MgAu6 (P4/mmm) by r2SCAN -> cell length a 4.011 Å, lattice constant c 8.165 Å
SnSi6C (Cm), (010) surface, 5.5 Å film by PET-OMat-S (machine-learned potential) -> surface energy σ 1.0 J/m^2